Calculated properties

Formula  Space group  Case  Method  Remark  Result
rhombohedral Hf2 N3 Ti2  No. 160  -  MACE-MPA-0 (machine-learned potential)  -  lowest optical phonon at the zone centre (negative if imaginary) 82.09 cm⁻¹
orthorhombic Ge1 Si7 Ti8  No. 69  -  PET-MAD-S 1.6 (machine-learned potential)  -  lowest optical phonon at the zone centre (negative if imaginary) 83.16 cm⁻¹
PbSi4C5  R3m  -  PET-OMat-S (machine-learned potential)  -  lowest optical phonon at the zone centre (negative if imaginary) 73.14 cm⁻¹
cubic B1 La1 Lu3  No. 221  -  DFT-LDA  -  lowest optical phonon at the zone centre (negative if imaginary) 52.70 cm⁻¹
trigonal Co2 Cu1 Ge2 Mn1  No. 164  -  PET-OMat-S (machine-learned potential)  -  lowest optical phonon at the zone centre (negative if imaginary) 97.22 cm⁻¹
tetragonal Nb1 P1  No. 109  -1% biaxial strain parallel to (001)  PET-OMat-S (machine-learned potential)  -  lowest optical phonon at the zone centre (negative if imaginary) 178.4 cm⁻¹
4H-Ge  -  -1% biaxial strain parallel to (0001)  r2SCAN meta-GGA  -  lowest optical phonon at the zone centre (negative if imaginary) 52.15 cm⁻¹
cubic Al2 Li1 Ni1  No. 225  under 4 GPa  DFT (PBE)  -  lowest optical phonon at the zone centre (negative if imaginary) 229.6 cm⁻¹
tetragonal Mn3 Se2  No. 99  -  PET-OMat-S (machine-learned potential)  -  lowest optical phonon at the zone centre (negative if imaginary) 91.01 cm⁻¹
rhombohedral Mg1 O6 Zn5  No. 146  -  SevenNet-l3i5+D3(BJ) (machine-learned potential)  -  lowest optical phonon at the zone centre (negative if imaginary) 95.26 cm⁻¹
Pt2ZnAg  P4/mmm  -3% biaxial strain in the (001) plane  DFT (PBE)  -  lowest optical phonon at the zone centre (negative if imaginary) 102.4 cm⁻¹
wurtzite GaAs  No. 186  +0.75% biaxial strain parallel to (0001)  Tersoff (force field)  -  lowest optical phonon at the zone centre (negative if imaginary) 97.72 cm⁻¹
BSb  -  sheet  PET-OMat-S (machine-learned potential)  -  lowest optical phonon at the zone centre (negative if imaginary) 125.8 cm⁻¹
tetragonal WSi2  I4/mmm  -3.6% biaxial strain in the (001) plane  DFT (PBEsol)  doubtful: differences from other cells or methods may come from unequal k-meshes, smearings or other settings  lowest optical phonon at the zone centre (negative if imaginary) 302.6 cm⁻¹
trigonal Al1 Ga1 N1 P1  No. 156  +3% [0001] uniaxial strain, lateral dimensions fixed  DFT (PBEsol)  -  lowest optical phonon at the zone centre (negative if imaginary) 121.9 cm⁻¹
monoclinic As1 In3 P1 Sb1  No. 6  -  MACE-MPA-0 (machine-learned potential)  -  lowest optical phonon at the zone centre (negative if imaginary) 34.27 cm⁻¹
tetragonal Al1 Ta1  No. 123  uniaxial strain ε = -1% along [001]  DFT (PBEsol)  -  lowest optical phonon at the zone centre (negative if imaginary) 223.2 cm⁻¹
trigonal Ge1 Si2  No. 164  +2.4% [1-100] uniaxial strain, lateral dimensions fixed  PET-MAD-S 1.6 (machine-learned potential)  -  lowest optical phonon at the zone centre (negative if imaginary) 76.12 cm⁻¹
tetragonal In1 N4 Sc3  No. 123  -  PET-MAD-S 1.6 (machine-learned potential)  -  lowest optical phonon at the zone centre (negative if imaginary) 130.0 cm⁻¹
monoclinic Ge1 O4 Zr1  No. 12  lattice parameters set to ZrTiO4 values  DFT (PBEsol)  -  lowest optical phonon at the zone centre (negative if imaginary) -121.6 cm⁻¹
ScAlN2  R-3m  -  DFT-LDA  -  lowest optical phonon at the zone centre (negative if imaginary) 223.7 cm⁻¹; mean electronic relative permittivity 8.052; long-wavelength refractive index (mean over directions) 2.838; birefringence (extraordinary less ordinary index) -0.023
rhombohedral Al1 In1 O3  No. 155  -  r2SCAN meta-GGA  -  lowest optical phonon at the zone centre (negative if imaginary) 155.1 cm⁻¹
antifluorite Rb2S  No. 225  -  LAK  -  lowest optical phonon at the zone centre (negative if imaginary) 84.16 cm⁻¹
Cd1 Te1  -  uniaxial strain ε = +2.4% along [001]  DFT (PBEsol)  -  lowest optical phonon at the zone centre (negative if imaginary) 140.2 cm⁻¹
trigonal Mg2 S1 Te2 Zn1  No. 156  -  MACE-MPA-0+D3(BJ) (machine-learned potential)  -  lowest optical phonon at the zone centre (negative if imaginary) 26.70 cm⁻¹
cubic Ga1 In3 N4  No. 215  -  DFT (PBEsol)  -  lowest optical phonon at the zone centre (negative if imaginary) 118.0 cm⁻¹
MgZnPI  -  sheet, +3% uniaxial strain in its plane, at right angles to a shortest lattice vector  DFT-LDA  -  lowest optical phonon at the zone centre (negative if imaginary) 26.58 cm⁻¹
matlockite (PbFCl)  P4/nmm  -  r2SCAN meta-GGA  -  lowest optical phonon at the zone centre (negative if imaginary) 45.53 cm⁻¹
cubic Al1 La2 O6 Ru1  No. 225  -  MACE-MPA-0 (machine-learned potential)  -  lowest optical phonon at the zone centre (negative if imaginary) -207.2 cm⁻¹
orthorhombic Nb1 O6 Pb2 Sb1  No. 25  -  MACE-MPA-0 (machine-learned potential)  -  lowest optical phonon at the zone centre (negative if imaginary) -123.5 cm⁻¹
cubic Ga1 In3 Sb4  No. 215  -  DFT (PBE)  doubtful  lowest optical phonon at the zone centre (negative if imaginary) 34.28 cm⁻¹
hexagonal Al3 C6 Hf4  No. 194  -  MACE-MPA-0 (machine-learned potential)  -  lowest optical phonon at the zone centre (negative if imaginary) 31.59 cm⁻¹